Calculated properties

We ran PBE+D3(BJ) on Ta2NbMoSe8 in Imm2 (+2.4% biaxial strain in the (010) plane) (remark: doubtful) and found that its density of states within about 0.4 eV of the Fermi level is 0.586 states/eV per atom.